## Cu₃Au₄ in I4/mmm, (100) slab, slab thickness = 5.8 Å
optPBE-vdW results
workfunction: 5.0 eV

## RuZrBa₂O₆ in I4/mmm, point defect F_{O}, site fraction 1/18
PBEsol+DMFT results
largest lasting magnetic moment of any d shell in the paramagnetic regime: 1.728 μB
largest unscreened (instantaneous) d-shell local moment: 2.071 μB